{"compound": "α-Al2O3", "space_group": "R-3c, rhombohedral", "system": "oxygen-site fluorine paired with oxygen-site nitrogen, in the q = 0 charge state", "method": "r2SCAN", "Bader charge of one Al atom 3.1 Å from the defect center [e]": 2.49, "Bader charge of one O atom 3.2 Å from the defect center [e]": -1.68, "Bader charge of one O atom 3.4 Å from the defect center [e]": -1.67, "Bader charge of one O atom 3.5 Å from the defect center [e]": -1.67, "Bader charge of one O atom 4.0 Å from the defect center [e]": -1.67, "Bader charge of one O atom 4.7 Å from the defect center [e]": -1.68}